## Ag4PdRh [Pmmm, No. 47]
r²SCAN results
lowest ω_opt(Γ) (< 0 if imaginary): 52.91 cm^-1

## Cu2ScMg [Fm-3m, No. 225], (111) biaxial strain, ε_∥ = +2%, ε_⊥ = 0
WC results
average DOS within approximately ±0.2 eV of the Fermi level: 0.724 states/eV per atom
average Fermi velocity: 4.759 10⁵ m/s

## InHf4PC2 [P-6m2, No. 187]
r²SCAN results
lowest ω_opt(Γ) (< 0 if imaginary): 66.67 cm^-1

## InScSb2S6 [R3m, No. 160], (0001)-plane biaxial strain: +3%
r²SCAN+rVV10 results
E(ε) − E(0): 16.28 meV per atom
direction-averaged in-plane stress σ_ip (positive for tension): 3.633 GPa